Calculated properties

## monoclinic In<sub>4</sub>TeS<sub>3</sub> [Pm]
r2SCAN results
formation enthalpy: -0.6 eV atom⁻¹

## La2IrPd [P4/mmm]
HSE06 results
remark: doubtful: it includes the strain energy of another functional's geometry
formation enthalpy: -0.8 eV atom⁻¹

## cubic In<sub>2</sub>Ge<sub>2</sub>O<sub>7</sub>
r2SCAN results
formation enthalpy: -1.9 eV atom⁻¹

## tetragonal TaWCr<sub>2</sub> [P4/mmm]
LDA results
remark: doubtful: it includes the strain energy of another functional's geometry
formation enthalpy: 0.0 eV atom⁻¹

## Ti8C4NO3 [R-3m]
HSE06 results
formation enthalpy: -1.8 eV atom⁻¹

## tetragonal LaLu<sub>3</sub>O<sub>4</sub>Bi<sub>4</sub>S<sub>8</sub> [I4mm]
SevenNet-0+D3(BJ) (machine-learned potential) results
formation enthalpy: -1.9 eV atom⁻¹

## tetragonal Sc<sub>3</sub>Se [I-4]
optB88-vdW results
remark: doubtful: it includes the strain energy of another functional's geometry
formation enthalpy: -0.8 eV atom⁻¹

## tetragonal BaFeP [P4/nmm]
r2SCAN results
formation enthalpy: -0.7 eV atom⁻¹

## orthorhombic NiCu<sub>3</sub>Ag<sub>3</sub>Zn [Amm2]
LDA results
remark: doubtful: it includes the strain energy of another functional's geometry
formation enthalpy: 0.1 eV atom⁻¹

## monoclinic Pd<sub>8</sub>Al<sub>2</sub>Sb [C2/m]
SevenNet-l3i5 (machine-learned potential) results
formation enthalpy: -0.6 eV atom⁻¹

## tetragonal TaW<sub>2</sub>Mo<sub>5</sub> [P4<sub>2</sub>/mmc]
PBEsol results
formation enthalpy: -0.1 eV atom⁻¹

## monoclinic In<sub>2</sub>Sb<sub>4</sub>Te<sub>9</sub> [Cm], 2D form, layer number N = 1
vdW-DF results
remark: doubtful: it includes the strain energy of another functional's geometry
formation enthalpy: -0.1 eV atom⁻¹